{"formula": "Cr1 O5 Sr3", "sg": "P4/mmm", "case": "transition: Néel", "xc": "r²SCAN+U fit to orders", "Weiss constant from a fit to ordered spin states [K]": -140}